First-principles data

tausonite (SrTiO3) by DFT-PBEsol (remark: doubtful: it includes the strain energy of another functional's geometry) => formation energy -3.23 eV/atom [experiment: formation enthalpy -1672.4 kJ/mol, or -3.4666 eV/atom (298 K)]